First-principles data

single interstitial Ni atom in a-Al2SiO5, q = +1, mean over supercells by DFT-r2SCAN (remark: a learned potential made the glass) => Bader charge of Ni (at the transition state of migration) 0.71 e, net spin moment (at the transition state of migration) 1 μB, distance from Ni to its nearest atom (at the transition state of migration) 1.98 Å, strain energy of the glass (at the transition state of migration) 1.27 eV